Calculated properties

Nb5Ta4Co in P4/mmm
functional: DFT-PBEsol
calculated band gap: 0.0 eV

KLi2IrH6 in P-3m1
functional: SG4
calculated band gap: 3.0 eV

Sn6Ge5Si5 in P3m1, +2% biaxial strain in the (0001) plane, other dimensions held
functional: DFT-PBEsol
calculated band gap: 0.0 eV

RbZnBi in P4/nmm
functional: DFT-HSE06
calculated band gap: 0.0 eV